[PBEsol] TlInSn₂Bi₂ (space group #6), 2 + 2 superlattice: average distance between In and its 12 nearest neighbours = 3.388 Å, average distance between Tl and its 12 nearest neighbours = 3.443 Å
[r2SCAN] ordered Ag₂In₀.₅Ga₀.₅ (space group #12), 2 + 2 superlattice: average distance between In and its 12 nearest neighbours = 2.962 Å, average distance between Ga and its 12 nearest neighbours = 2.925 Å